Computed values

(50-52) twin boundary in WC-type WC / LAK + Landauer transport (remark: the same calculation in r2SCAN missed its lab check on pure metals' clean boundaries) / specific resistance 13.6 fΩ m² / mean electron reflection probability 73.7 % / Landauer conductance per area 0.05423 ×10¹⁵ S/m²